Simulation summary

SrMgGe (Pnma) was studied in PBE0, where its calculated maximum gap around the Fermi energy equals 1.019 eV and its calculated energy of the lowest unoccupied state relative to the highest occupied state equals 1.019 eV.
Within HSE, In at the Al position (InAl) in Mg2AlBiO6 (R3) (sublattice concentration 1/4) is found to have a calculated maximum gap around the Fermi energy of 2.961 eV and a calculated energy of the lowest unoccupied state relative to the highest occupied state of 2.869 eV.
ordered CdS0.75Se0.25 (P-4m2) was studied in SOGGA, where its calculated maximum gap around the Fermi energy equals 0.794 eV and its calculated energy of the lowest unoccupied state relative to the highest occupied state equals 0.794 eV.
Hg2Zn4S3Se3 (P3m1) was studied in optB88-vdW, where its calculated maximum gap around the Fermi energy equals 0.560 eV and its calculated energy of the lowest unoccupied state relative to the highest occupied state equals 0.560 eV.